At the SevenNet-0 (machine-learned potential) level, the rubidium osmium ruthenium fluoride Rb2OsRuF12 in C2, monoclinic (remark: without LO-TO splitting) shows a maximum zone-center phonon frequency (no LO-TO splitting) of 629 cm⁻¹.
At the SevenNet-0 (machine-learned potential) level, the indium gold aluminum phosphide InAu2Al2P5 in C2221, orthorhombic (remark: without LO-TO splitting) shows a maximum zone-center phonon frequency (no LO-TO splitting) of 384 cm⁻¹.